First-principles data

Compound & Symmetry & Functional & Average volume per atom [A^3/atom] \\
\hline
hexagonal C$_{2}$SiW & P6$_{3}$mc & PBE & 11.8 \\